First-principles data

Calculations on monoclinic thallium(I) metaborate in P2₁, no. 4 with r²SCAN+rVV10 (remark: without LO-TO splitting) yield a maximum zone-center phonon frequency (no LO-TO splitting) of 1416 1/cm.
With r²SCAN, we obtain for Y2PaCH4 in R3m a heat of formation of -0.70 eV/atom.
With rev-vdW-DF2, we obtain for rhombohedral Mg₂P₂Se₆ in R-3, no. 148 a ρ of 4.06 g/cm^3 and an energy above the convex hull of competing phases of -63 meV/atom.
Calculations on KNa(NO2)2 in C2/m with r²SCAN yield an energy above the convex hull of competing phases of 44 meV/atom.
With r²SCAN, we obtain for LiBa4Au2 in R-3m a ρ of 4.76 g/cm^3 and a cohesive energy per atom of 2.79 eV/atom.
Calculations on hexagonal Ba₃CaOCl₆ in P6₃mc, no. 186 with r²SCAN+rVV10 yield a magnetization M of 0.00 μB per atom.
Calculations on hexagonal KHgPb in P6₃/mmc, no. 194 with r²SCAN yield a volume per atom of 31.3 Å³ per atom.
With r²SCAN, we obtain for LiSnP in P4/nmm a heat of formation of -0.28 eV/atom.